Within HSE, monoclinic SrMnZrN3 (space group P21/m) is found to have an electronic density of states near the Fermi level (within about 0.4 eV) of 0.084 states/eV per atom, a spin polarisation near the Fermi level of 32.16 % and a highest spin magnetic moment among all atomic sites of 2.299 μ_B.
Within HSE, a neutral missing Te atom (5-fold site) in tetragonal PuTe2 (space group P4/nmm) (simulation box of 24 atoms) is found to have a cell spin magnetic moment of 41.86 μ_B and a highest spin magnetic moment among all atomic sites of 5.181 μ_B.
A (11-20) film of Fe6Co (~10 Å thick ({321} of the parent cubic lattice), outermost Fe replaced by Al) was studied in HSE12s, where its calculated electronic band gap equals 0.00 eV.
Within LDA, tetragonal Ni6Zn2C (space group P4/mmm) is found to have an electronic density of states near the Fermi level (within about 0.4 eV) of 0.631 states/eV per atom.
hexagonal LaTaSi3 (11-20) (space group P63/mmc) (9.3 Å thick film) was studied in GGA-PBEsol, where its electronic density of states near the Fermi level (within about 0.2 eV) equals 0.710 states/eV per atom.
monoclinic LaPbO2Cl (001) (space group P21/m) (15.8 Å thick film) was studied in SCAN, where its valence band maximum below the vacuum level equals 5.37 eV.
Within r²SCAN, a neutral Pt-on-Ta antisite in TaRuPtPd (space group Pmmm) (32-atom cell, from the pure elements) is found to have a defect formation energy of 2.85 eV.
Within r²SCAN, Ta at the Bi position in rhombohedral Bi2Te3 (substitution level 1/14) is found to have a cell spin magnetic moment of 2 μ_B and a highest spin magnetic moment among all atomic sites of 1.182 μ_B.
Within HSE, D03 Fe3Si is found to have an electronic density of states near the Fermi level (within about 0.4 eV) of 0.560 states/eV per atom, a spin polarisation near the Fermi level of -59.04 % and a highest spin magnetic moment among all atomic sites of 2.838 μ_B. When it is measured, the ordered moment is 2.2 μB (D0_3 (AlFe3 type), for Fe, 0 K, C site).
La substituting for Hf in Hf2TiSe4Te2 (space group C2/m) (1 in 6) was studied in r2SCAN+D3(BJ), where its electronic density of states near the Fermi level (within about 0.4 eV) equals 0.242 states/eV per atom.
Within r2SCAN0, a neutral missing Ca atom in monoclinic CaSnBr4 (space group C2/m) (simulation box of 36 atoms) (remark: doubtful) is found to have a calculated largest spacing between adjacent energy levels near the Fermi level of 1.937 eV.
Ge at the Sb position in monoclinic Y4SbAsSe2 (space group P2/m) (substitution level 1/4) was studied in MACE-MPA-0 (machine-learned potential), where its ΔE_sub equals -0.06 eV.